DFT results

formula  space group  method  result  lab value
KNiO2  I-42d  r2SCAN+U  net magnetization 0.00 μ_B/atom  -
rhombohedral thallium hexafluorophosphate (TlPF6)  R-3  DFT-r2SCAN  net magnetization 0.00 μ_B/atom  -
cubic GdYAl4  F-43m  DFT-r2SCAN  G-modulus 69 GPa; modulus of elasticity in tension 162 GPa  -
orthorhombic ordered PdI2.5Br0.5  Fdd2  r2SCAN+rVV10  calculated band gap E_g 0.09 eV  -
hexagonal cesium hexafluoroantimonate (CsSbF6)  P63mc  DFT-HSE06  E_form -2.65 eV atom⁻¹  -
orthorhombic TlFeF4  Ama2  DFT-PBE  mean atomic volume 21.1 A^3/atom  -
orthorhombic K2SnAs2  Ibam  DFT-r2SCAN  calculated density 3.39 g cm⁻³; energy above the convex hull of competing phases 4 meV/atom; cohesive energy (E_coh) 2.68 eV atom⁻¹  -
monoclinic manganese(III) oxide (Mn2O3)  Cc  DFT-HSE06  E_g (HSE06) 1.50 eV  Mn2O3 (ζ, perovskite, P-1): band gap 0.45 eV (direct)